Computed values

formula; symmetry; system; theory; remark; result
orthorhombic thallium triiodide(001) slab; Pnma; t_film = 9.6 Å; HSE06; -; calculated minimum direct band gap 2.760 eV
tetragonal CeIrGe3; I4mm; Si-for-Ge substitution (4-fold site), 1 in every 15 substituted; optPBE-vdW; -; "total magnetization of the cell 3.363 μB; highest spin moment of any atom 0.663 μB"
MgTl2SiSe4; I-42m; Bi substituting for Se, 1 in 16; DSH; doubtful; "calculated largest Eg near the Fermi energy 0.705 eV; calculated occupied-unoccupied gap 0.705 eV"
Y5Zr3N8; R-3m; neutral N vacancy (next to 4 Y and 2 Zr), 32-atom cell, from the pure elements; r2SCAN; -; defect formation enthalpy ΔHf 4.41 eV
rhombohedral LaScTiRuO6; R3; -; MACE-MPA-0 (machine-learned potential); -; volume per atom 12.5 Å³ per atom
rhombohedral YScO2; R-3m; neutral O self-interstitial, 28-atom simulation cell; HSE06; -; calculated occupied-unoccupied gap 0.000 eV
monoclinic Sr2In3Bi2(100) slab; C2/m; t_film = 16.8 Å; r2SCAN; -; WF 3.50 eV
monoclinic Ba2Sr2Au4AsP3; C2; -; r2SCAN; -; enthalpy of formation -0.95 eV/atom
rhombohedral MgAg3Ga3; R-3; neutral C at an interstitial site, 28-atom simulation cell; PBEsol; -; DOS within ~0.4 eV of EF 0.305 states/eV per atom
rock-salt scandium nitride; Fm-3m; Y-for-Sc substitution, 1 in every 27 substituted; r²SCAN+SOC; -; substitution energy E_sub 1.02 eV
trigonal P2WO8; P-3m1; free-standing 2D crystal, 2-layer slab; r2SCAN; -; ionization energy 10.13 eV
trigonal Ba3SrTa2O9; P-3m1; Y-for-Ta substitution, 1 in every 4 substituted; r2SCAN; doubtful; substitution energy E_sub 4.86 eV
rhombohedral LaH2Cl; R-3m; free-standing 2D crystal, 2-layer slab; r²SCAN+D3(BJ); -; ionization energy 6.47 eV
K2VBr6; -; slab cut parallel to the (111) plane, ca. 12 Å thick, in the ordered crystal's own setting; HSE12s; -; magnetic moment per atom 0.11 Bohr magnetons per atom
trigonal Li2RuBr6; P-31m; -; r²SCAN+D3(BJ)-ATM; doubtful: the run may have ended in a false, metastable or unconverged electronic or spin state; calculated energy gap 0.00 eV
hexagonal platinum ditelluride; P63mc; free-standing 2D crystal, 2-layer slab; HSE06+D3(BJ); doubtful; electron affinity 4.19 eV
trigonal ZrTi4S10; P-3m1; neutral S-on-Ti antisite defect (site 2 of 2), 45-atom simulation cell; rVV10; doubtful: the average over energy may be far from the value at the Fermi level itself, and can even change the other way; DOS within ~0.4 eV of EF 0.185 states/eV per atom
ZrPt6Zn5; Cmmm; -; r2SCAN; -; enthalpy of formation -0.73 eV/atom
tetragonal Mg2SnSiP4; I-4; -; r2SCAN; -; volume per atom 22.9 Å³ per atom
tetragonal MgRh2NiC; P4/mmm; Ag-for-Rh substitution, 1 in every 12 substituted; r2SCAN; -; "a 4.070 angstrom; lattice parameter c 3.761 angstrom; ⟨d⟩ from the doped site to its 2 NNs 2.120 angstrom; volumetric strain based on volume per atom 1.209 %"
monoclinic Y3GeTe2(010) slab; C2/m; t_film = 6.3 Å; r2SCAN; -; DOS within ~0.2 eV of EF 0.460 states/eV per atom
monoclinic PbCd3S4; Cm; -; PET-OMAD-S (machine-learned potential); -; bulk modulus K 38 GPa
Mn2Pt5Zn; -; slab cut parallel to the (100) plane, film thickness ~8 Å, {110}-oriented with respect to the parent cubic axes; PBEsol; -; "DOS within ~0.2 eV of EF 0.768 states/eV per atom; spin polarization near EF 21.29 %; highest spin moment of any atom 4.029 μB"
orthorhombic Hf3Zr2Mn(100) slab; Cmmm; t_film = 4.9 Å; TM; doubtful: it includes the strain energy of another functional's geometry; surface energy 1.87 J/m2